cubic intermetallic Sc2RuPd (space group Fm-3m) by TM → N(E) within ~0.2 eV of E_F 0.369 states/eV per atom, mean Fermi speed 4.892 10⁵ m/s
Ti3NbC3N (space group Amm2) by r2SCAN meta-GGA → heat of formation -1.2 eV/atom